DFT results

Compound  Symmetry  Case  Theory  Remark  Result
NiO  -  two-dimensional crystal, in-plane uniaxial ε = +2.4%, ⊥ shortest lattice translation  MS2  -  net moment 0.7 μB/atom
ordered Sn0.75Si0.25  R3m  -  LDA  doubtful  density of states within about 0.2 eV of the Fermi level 0.078 states/eV per atom